Calculated properties

1. Am6ReO12 (R-3): r2SCAN number of electrons in occupied 6d states per Am atom 1.2, DOS-weighted average of E − EF over occupied Am 6d states -4.91 eV, number of electrons in occupied 5f states per Am atom 6.2, DOS-weighted average of E − EF over occupied Am 5f states -1.10 eV, number of electrons in occupied 5d states per Re atom 4.2, DOS-weighted average of E − EF over occupied Re 5d states -5.30 eV
2. C7H5CuN5O3 (P-1, No. 2): r2SCAN+rVV10 number of electrons in occupied 3d states per Cu atom 9.2, DOS-weighted average of E − E_VBM over occupied Cu 3d states -2.09 eV, number of electrons in occupied 2p states per C atom 2.3, DOS-weighted average of E − E_VBM over occupied C 2p states -5.43 eV, number of electrons in occupied 2p states per O atom 4.8, DOS-weighted average of E − E_VBM over occupied O 2p states -3.52 eV
3. Pd3Ca4 (C2/m, No. 12): r2SCAN number of electrons in occupied 4d states per Pd atom 9.7, DOS-weighted average of E − EF over occupied Pd 4d states -2.87 eV
4. RuPd2Pt2 (R-3m): r2SCAN number of electrons in occupied 4d states per Ru atom 7.1, DOS-weighted average of E − EF over occupied Ru 4d states -3.10 eV, number of electrons in occupied 4d states per Pd atom 9.3, DOS-weighted average of E − EF over occupied Pd 4d states -2.59 eV, number of electrons in occupied 5d states per Pt atom 8.8, DOS-weighted average of E − EF over occupied Pt 5d states -3.85 eV